Simulation summary

F4HgMg [C2/c] by r2SCAN+rVV10 -> compression modulus 83 GPa
Co8Pt3 [I4/mmm] by r2SCAN -> compression modulus 216 GPa
CMn3Nb3 [I4_1md] by r2SCAN -> compression modulus 149 GPa
In3ScSe6 [R3] by r2SCAN -> compression modulus 68 GPa
AsMg2P3Sn2 [C2] by r2SCAN+rVV10 -> compression modulus 62 GPa
Co3Sn7 [Im-3m] by r2SCAN -> compression modulus 104 GPa
Mn3Pd7 [I4/mmm] by r2SCAN -> compression modulus 157 GPa
Ga2O6Sr3 [P-1] by r2SCAN -> compression modulus 63 GPa
Br2I2Sn [C2/c] by r2SCAN+rVV10 -> compression modulus 8 GPa
P2Sc3 [Pnma] by r2SCAN -> compression modulus 100 GPa
Mg4SSe3 [R3m] by r2SCAN -> compression modulus 52 GPa
NiPTa [Pnma] by r2SCAN -> compression modulus 248 GPa
C4HfZr3 [Pm-3m] by r2SCAN -> compression modulus 234 GPa
Co2GeIn [Fm-3m] by r2SCAN -> compression modulus 150 GPa
Gd2SCl4 [C2/c] by r2SCAN+rVV10 -> compression modulus 57 GPa
Cd8Te7S [P-42m] by r2SCAN+rVV10 -> compression modulus 45 GPa
O8SnTi3 [Cmmm] by r2SCAN+U+rVV10 -> compression modulus 233 GPa
AcAlO3 [Pm-3m] by r2SCAN -> compression modulus 203 GPa
Ti3GeC [Cmcm] by r2SCAN -> compression modulus 167 GPa
B2H8Na3 [R-3m] by r2SCAN -> compression modulus 14 GPa
Ca2Ni3O8 [C2/m] by r2SCAN+rVV10 -> compression modulus 151 GPa
Pb3SnTe4 [R-3m] by r2SCAN+rVV10 -> compression modulus 45 GPa
MgCd2O3 [Imm2] by r2SCAN+rVV10 -> compression modulus 115 GPa
antiperovskite NPSr3 [Pm-3m] by r2SCAN -> compression modulus 54 GPa